Simulation summary

## a-InGaZnO4 at a low density of 4.75 g/cm³, Zn atom (bonded to 4 O; 3.09 Å from the defect) at interstitial H (charge -1; as H on metal; nearest metals In at 1.8 Å, Ga at 3.0 Å, Ga at 3.0 Å, In at 3.0 Å and Zn at 3.1 Å)
DFT (r2SCAN) results
remark: such values missed their lab check; a learned potential made the glass; usually not the lowest form at this charge
⁶⁷Zn quadrupole coupling constant (C_Q): 40.5 MHz
quadrupolar asymmetry: 0.56